DFT results

## Rb4AlIn3Bi4H4 (space group P3m1)
PBEsol0 results
remark: doubtful: it includes the strain energy of another functional's geometry
energy of mixing from RbInBiH and RbAlBiH in the P3m1 structure: 0.995 meV/atom